{"formula": "Hf2TiSi6", "sg": "C222", "case": "neutral antisite silicon on the titanium sublattice, 36-atom supercell, referenced to the pure elements", "xc": "DFT (PBEsol)", "formation energy E_f [eV]": 3.43}
{"formula": "BiSnCuAu", "sg": "P3m1", "case": "neutral copper vacancy defect, 36-atom supercell, referenced to the pure elements", "xc": "DFT (PBE)", "formation energy E_f [eV]": 0.03}